Calculated properties

scalar-relativistic PBE0 predicts that an isolated neutral Zn–Xe atom pair (lowest electronic state found, relative to the separate atoms) (remark: not checked against measurements) has an interaction energy (0.3 Å apart) of 9705.1 eV, an interaction energy (0.35 Å apart) of 6538.7 eV, an interaction energy (0.4 Å apart) of 4605.8 eV, an interaction energy (0.45 Å apart) of 3247.5 eV, an interaction energy (0.5 Å apart) of 2327.3 eV and an interaction energy (0.6 Å apart) of 1291.7 eV. HSE06 on r2SCAN+rVV10 geometries gives wurtzite AlN alloyed with In at 8.33% of the cation sites ((0001) film at -3% biaxial strain, one quasi-random Al44In4N48 cell, uniform polarization reversal through the layered hexagonal structure) a calculated band gap (at the transition state) of 4.16 eV. PBEsol + Kubo-Greenwood predicts that a random distribution of Si on the Ta sublattice of tantalum mononitride in Fm-3m, no. 225 (5.8 per 100 lattice sites, or 12% of the Ta sites, atoms at rest, averaged over directions) (remark: not checked against measurements; the perfect host distorts too; part may come from the host's own distortion; many defects may have changed form on relaxing) has a residual resistivity of 120 μΩ cm and a residual resistivity per defect concentration of 21 μΩ cm per % of sites. ωB97M-V//ωB97X-D3(BJ) predicts that the gas-phase dissociative electron attachment e⁻ + MgCl(OSiMe3) → MgCl⁻ + OSiMe3 (remark: not checked against measurements) has a thermochemical threshold energy at 0 K of 3.34 eV. r2SCAN-D4//ωB97X-D3(BJ) gives CF3CFCF⁻ formation by electron attachment to gas-phase C3F6 with loss of a neutral fluorine atom (parent molecule: hexafluoropropene) (remark: not checked against measurements) a thermochemical threshold energy at 0 K of 2.76 eV. r2SCAN+rVV10 gives GaEt3 adsorbed on hydroxylated bixbyite Y2O3(111), with 3.1 bridging OH per nm² (coverage 0.52 per nm², intact) a shortest bond from adsorbate C to surface Y of 2.99 Å, a shortest bond from adsorbate H to surface Y of 2.40 Å, a shortest bond from adsorbate Ga to surface O of 1.95 Å and a largest change in Ga-C bond length on adsorption of 0.104 Å. PBEsol on HSE06 geometries predicts that a tin atom occupying a zirconium lattice site in m-zirconium oxide (charge +1, spin 1/2, about C1 symmetry, nucleus: O with 3 Zr at 2.04 to 2.18 Å, 2.87 Å from the atom with the most spin) has an isotropic ¹⁷O hyperfine coupling a of -3.18 MHz, an axial ¹⁷O hyperfine coupling b (A∥ = a + 2b) of -9.21 MHz, a quadrupole coupling eQVzz/h of ¹⁷O of -1.12 MHz and a net spin on the atom (in its Voronoi cell) of 0.059 electrons. ωB97M-V without VV10//ωB97X-D3(BJ) predicts that gaseous GaH2(NHtBu) (name: (tert-butylamido)dihydridogallium) has a dipole moment of 0.98 D.